Simulation summary

Crystal; Symmetry; System; Method; Closest separation of the Sb atom pair [Å]
Zn4Cd4SbSe5Te2; P1; close dopant pair; DFT-PBE; 3.050
bismuth antimonide Bi7Sb; C2/m; close dopant pair; DFT (r2SCAN); 2.921
Pt4S2SbSe5; Cm; close dopant pair; PBE+D3(BJ); 3.026